| compound | symmetry | system | theory | remark | substitution energy [eV] |
|---|---|---|---|---|---|
| Pb4SeTe3 | Pmmm | gallium-for-lead substitution (GaPb) (site 2 of 3), 1 in every 16 substituted | PBEsol | doubtful | 0.78 |
| In3Ga3P2As4 | P1 | Se substituting for As (site 3 of 4), 1 in 8 | HSE06 | doubtful: it includes the strain energy of another functional's geometry | 0.37 |
| MnNiN2 | I-42d | platinum-for-nickel substitution (PtNi), 1 in every 8 substituted | HSE06 | doubtful: the cells may differ in a second way, such as a distortion that only some of them made, so their differences needn't come from the stated change | 0.69 |
| L21 TaCo2Al | - | chromium-for-aluminum substitution (CrAl), 1 in every 8 substituted | BEEF-vdW | doubtful: it includes the strain energy of another functional's geometry | 1.70 |
| Ni2In3 | P-3m1 | magnesium-for-nickel substitution (MgNi), 1 in every 12 substituted | optPBE-vdW | - | 0.64 |
| HgZnSTe | P2 | arsenic-for-tellurium substitution (AsTe) (next to 1 Hg and 3 Zn), 1 in every 6 substituted | SOGGA | doubtful: it includes the strain energy of another functional's geometry | 0.94 |
| HgZn3S4 | Pm | selenium-for-sulfur substitution (SeS) (site 3 of 4), 1 in every 16 substituted | LDA | doubtful: it includes the strain energy of another functional's geometry | 0.44 |
| MgInAlTe4 | I-4 | cadmium-for-indium substitution (CdIn), 1 in every 5 substituted | SevenNet-l3i5 (machine-learned potential) | - | -0.08 |
| La2YNi | P4mm | iron-for-nickel substitution (FeNi), 1 in every 8 substituted | HSE06 | doubtful: it includes the strain energy of another functional's geometry | 2.42 |
| YAgSSe | P21 | Cl substituting for Se, 1 in 8 | HSE06 | - | 0.88 |
| BeHgS2 | I-42d | Ag substituting for Be, 1 in 8 | WC | doubtful: it includes the strain energy of another functional's geometry | 3.04 |
| Cu2ZnIn2S5 | P1 | thallium-for-indium substitution (TlIn) (site 1 of 2), 1 in every 8 substituted | HSE06 | - | 1.34 |
| BaHfN2 | P4/nmm | indium-for-hafnium substitution (InHf), 1 in every 8 substituted | r2SCAN | - | 6.03 |
| scheelite-type YVO4 | I41/a | In substituting for Y, 1 in 4 | HSE06 | - | 6.61 |
| K2H2FeOF5 | C2/c | Cs substituting for K, 1 in 8 | PBEsol | - | 0.10 |
| CaRh2GaSi | I4mm | zinc-for-silicon substitution (ZnSi), 1 in every 5 substituted | PBEsol | - | 1.82 |